Simulation summary

[rev-vdW-DF2] Ir(hfac) adsorbed on Ir(111), hfac: hexafluoroacetylacetonate: shortest bond from adsorbate Ir to surface Ir = 2.48 Å, longest Ir-O bond length within the adsorbate = 2.06 Å, longest O-C bond length within the adsorbate = 1.28 Å, longest C-C bond length within the adsorbate = 1.54 Å, C-F bond length within the adsorbate = 1.35 Å